Simulation summary

W self-diffusion along the Σ13 (431)[-111] symmetric tilt grain boundary in bcc W by r2SCAN (remark: this method missed its lab check) -> vacancy formation energy of W 2.28 eV, energy required to form a W self-interstitial 2.74 eV